NiAuSn2 [P-3m1]; r2SCAN+rVV10; formation energy -0.22 eV per atom
BaS3 [C2/m]; PBEsol; formation energy -1.02 eV per atom
Mg2PdO4 [Cmmm]; WC; formation energy -1.90 eV per atom
ordered In0.5Ga0.5As0.25P0.75 [Pmm2]; N12; formation energy -0.27 eV per atom
Ba2Cu2CoO2Se2 [I4/mmm]; PBEsol; formation energy -1.31 eV per atom
NbRe3 [P42/mmc]; HSE06; formation energy -0.07 eV per atom
In3Al4P4Bi3 [R3m]; r2SCAN+SOC (remark: doubtful: it includes the strain energy of another functional's geometry); formation energy -0.23 eV per atom
TiNbCr4 [F-43m]; PBEsol; formation energy -0.10 eV per atom
CaAgGa2Ge [I4mm]; AM05 (remark: doubtful: it includes the strain energy of another functional's geometry); formation energy -0.37 eV per atom
K2Li4BiSb [Pmm2]; PET-MAD-S 1.6 (machine-learned potential); formation energy -0.65 eV per atom
Pb4HgS3Se2 [I4mm]; LDA; formation energy -0.47 eV per atom
ordered HgS0.75Te0.25 [Pmn2_1]; r2SCAN+D4; formation energy -0.23 eV per atom